Calculated properties

When Cd2Cs2Te2S (#12) is calculated with r2SCAN+rVV10, the mass density is 5.01 g/cm^3, the formation energy with respect to competing phases is 8 meV atom⁻¹ and the cohesion energy is 2.76 eV atom⁻¹. When intermetallic Sr6Mg19Al4 (#216) is calculated with r2SCAN, the mass density is 2.34 g/cm^3, the formation energy with respect to competing phases is 2 meV atom⁻¹, the cohesion energy is 2.11 eV atom⁻¹ and the electronic DOS g(E_F) is 0.46 per eV per atom. We ran r2SCAN on NbTa10CoCa8Tl3RbO39 (#1) and found that its mass density is 6.70 g/cm^3 and its cohesion energy is 6.54 eV atom⁻¹. When AlCd2SbO6 (#14) is calculated with r2SCAN, the mass density is 7.17 g/cm^3, the formation energy with respect to competing phases is 23 meV atom⁻¹ and the cohesion energy is 4.44 eV atom⁻¹. When intermetallic LaNi4Ga (#65) is calculated with r2SCAN, the mass density is 8.43 g/cm^3, the formation energy with respect to competing phases is -30 meV atom⁻¹, the cohesion energy is 4.64 eV atom⁻¹ and the electronic DOS g(E_F) is 0.38 per eV per atom. We ran r2SCAN on the neodymium rhenium boride Nd2Re3B6 (#15) and found that its mass density is 11.06 g/cm^3, its formation energy with respect to competing phases is -40 meV atom⁻¹ and its electronic DOS g(E_F) is 0.40 per eV per atom. When the calcium zirconium telluride Ca2ZrTe4 (#55) is calculated with r2SCAN+rVV10, the mass density is 5.02 g/cm^3 and the cohesion energy is 4.37 eV atom⁻¹. We ran r2SCAN+rVV10 on the magnesium zinc telluride MgZnTe2 (#122) and found that its mass density is 4.66 g/cm^3, its formation energy with respect to competing phases is 16 meV atom⁻¹ and its cohesion energy is 2.89 eV atom⁻¹. We ran r2SCAN on TaTiAgSrO6 (#4) (no spin) and found that its mass density is 7.15 g/cm^3 and its cohesion energy is 6.28 eV atom⁻¹. We ran HSEsol on In16PbSe7S16 (#5) and found that its mass density is 4.31 g/cm^3 and its formation energy with respect to competing phases is 80 meV atom⁻¹. When intermetallic Mo9Zn7Al20 (#69) is calculated with OFR2, the mass density is 5.91 g/cm^3 and the electronic DOS g(E_F) is 0.19 per eV per atom. When intermetallic Ca3Ag2 (#148) is calculated with BEEF-vdW, the mass density is 3.62 g/cm^3 and the electronic DOS g(E_F) is 0.68 per eV per atom.